crystal & symmetry & case & theory & remark & formation energy [eV] \\
\hline
ordered MoS$_{0.5}$Se$_{1.5}$ & P-6m2, No. 187 & neutral Se vacancy defect (VSe) (site 1 of 3), 36-atom simulation cell, with respect to the elemental phases & BLYP & doubtful: it includes the strain energy of another functional's geometry & 1.79 \\